At the rev-vdW-DF2 level, the reaction Ir(C2H4)2(acac)* → Ir(C2H4)(acac)* + C2H4* on Ir(111) precovered with 7.4 O per nm² (1.61 nm² cell, acac: acetylacetonate) shows an Ir-C bond length in the transition state (breaking bond) of 3.17 Å, a ν‡ (magnitude of the imaginary frequency, fixed slab) of 55 1/cm, a q_ads(TS), net Bader charge of 0.19 e and a ΔZPE‡ (forward) of -0.10 eV.